crystal	symmetry	case	theory	remark	result
Cd₃Hg₂SSe₄	No. 160	-	DFT-r2SCAN	doubtful: the gap is so narrow that the bands may be crossed or inverted	theoretical smallest direct gap 0.106 eV
FeGe₂	No. 140	-	DFT-r2SCAN	-	formation energy 0.12 eV/atom
In₂Cu₂Au₇	No. 71	-	SOGGA	-	density of states within about 0.4 eV of the Fermi level 0.321 states/eV per atom
NbHf₃CN₃	No. 38	(001) biaxial strain, ε = -0.5%	DFT-r2SCAN	-	density of states within about 0.2 eV of the Fermi level 0.286 states/eV per atom; energy relative to the unstrained cell 1.243 meV/atom; mean in-plane stress, positive in tension -3.439 GPa
Ru₂Y₂O₇	No. 227	(001) biaxial strain, ε = -1%	PBEsol+DMFT	-	largest lasting moment of a d shell in the paramagnet 1.662 μB; largest instantaneous moment of a d shell 2.067 μB
Re₂Nb₂S₇Te	No. 6	uniaxially strained by +1.5% along [010], zero transverse strain	r2SCAN+D3(BJ)	-	hole mass (harmonic mean over directions) 0.966 m_e; energy relative to the unstrained cell 2.747 meV/atom; uniaxial stress, positive in tension 2.987 GPa
AlAg₂Ca₃	No. 123	-	DFT-PBEsol	-	volume 24.4 Å³/atom
Ge₂Sn₂S₅Se₃	No. 156	pressurized to 2 GPa	MACE-MPA-0+D3(BJ) (machine-learned potential)	-	volume 20.8 Å³/atom